| Compound | Symmetry | Case | Method | Volume [Å³ per atom] |
|---|---|---|---|---|
| V3Co2NiSi3 | P3m1 | +1.6% uniaxial strain along [1-100] | PBE | 13.7 |